compound, symmetry, system, theory, remark, result
Ga₂Sn₂Bi, No. 139, "(101) slab, 3.8 Å thin film", r2SCAN, -, calculated E_gap 0.00 eV
Hf₂Pt₂AlSb, No. 122, -, HISS+SOC, -, calculated minimum direct band gap 1.301 eV; direction-averaged hole mass mh (harmonic mean) 0.408 mₑ
wolframite-type GaTaO₄, No. 13, "phosphorus incorporated on the oxygen sublattice (next to 1 Ga and 2 Ta), substitution level 1/16", r2SCAN, -, cell spin magnetic moment 1 Bohr magnetons; highest spin magnetic moment among all atomic sites 0.144 Bohr magnetons
Na₄AgCl₅, No. 166, "(112̄0) slab, 4.0 Å thin film", HSE06, doubtful: it includes the strain energy of another functional's geometry, specific surface energy 0.27 J/m2
Ta4V2C3, P3m1, -, mBEEF, -, electronic DOS in a window of about ±0.4 eV centered on the Fermi energy 0.379 states/eV per atom
HfZr₃Bi₄, No. 59, "neutral antisite hafnium on the zirconium sublattice (next to 6 Bi, 2 Hf and 2 Zr), 32-atom simulation cell", rVV10, -, electronic DOS in a window of about ±0.4 eV centered on the Fermi energy 0.605 states/eV per atom
ZrNb2Mo2, Cmcm, "(001) surface, 7.0 Å film", HSE06, -, work function φ 4.71 eV
Ca₃ZnO, No. 166, "aluminum incorporated on the zinc sublattice, substitution level 1/7", HSE06, -, electronic DOS in a window of about ±0.4 eV centered on the Fermi energy 0.398 states/eV per atom
o-SiP₂, No. 62, "2D sheet, 3 ML", r²SCAN+D3(BJ), doubtful, average electron effective mass 0.25 mₑ
SrPd₂Al, No. 194, "(101̄0) slab, 3.8 Å thin film", PBEsol, -, electronic DOS in a window of about ±0.2 eV centered on the Fermi energy 0.560 states/eV per atom
Ta₃AlB₈, No. 191, "neutral antisite tantalum on the aluminum sublattice, 48-atom simulation cell", HSE06, -, electronic DOS in a window of about ±0.4 eV centered on the Fermi energy 0.226 states/eV per atom
Ga₃Al₄P₆As, No. 160, "neutral missing gallium atom (next to 3 As and 1 P), 56-atom simulation cell", HSEsol, "doubtful: the moment doesn't fit the electron count, so bands are partly filled on this k-mesh", calculated largest energy gap near the Fermi level 0.628 eV; calculated energy gap between occupied and unoccupied states 0.000 eV; cell spin magnetic moment 1.5 Bohr magnetons; highest spin magnetic moment among all atomic sites 0.401 Bohr magnetons
Pt₂NiIn₄, No. 166, "(101̄1) slab, 10.9 Å thin film", LDA, -, electronic DOS in a window of about ±0.2 eV centered on the Fermi energy 0.518 states/eV per atom
V₂PtSi₂, No. 127, -, HSE06, doubtful: it includes the strain energy of another functional's geometry, formation energy -0.63 eV atom⁻¹
Mg4Pt2Ag, R-3m, "(0001) surface, 14.2 Å film", LDA, -, electronic DOS in a window of about ±0.2 eV centered on the Fermi energy 0.342 states/eV per atom
ZrTiPd₆, No. 194, -, r2SCAN, -, average volume per atom 15.4 Å³ per atom